{"compound": "monoclinic hafnium oxide", "space_group": "P21/c", "system": "Ba substituting for Hf next to S substituting for O, charge -1, spin 1/2, on the O site with 3 Hf at a mean 2.08 Å, about C1 symmetry, nucleus: Hf with 7 O at 2.05 to 2.24 Å and 1 S at 2.71 Å, 2.71 Å from the atom with the most spin", "method": "r2SCAN on HSE06 geometries", "remark": "this charge is never the stable one", "spin density integrated over the atom's Voronoi cell [electrons]": -0.006}
{"compound": "silicon", "system": "Au on a lattice site next to Se on a lattice site, charge 0, spin 1/2, about Cs symmetry, nucleus: Si with 4 Si at 2.35 to 2.36 Å, 5.82 Å from the atom with the most spin, mean of 2 alike", "method": "DD-PBE0 on HSE06 geometries", "remark": "sensitive to the k-mesh", "spin density integrated over the atom's Voronoi cell [electrons]": 0.015}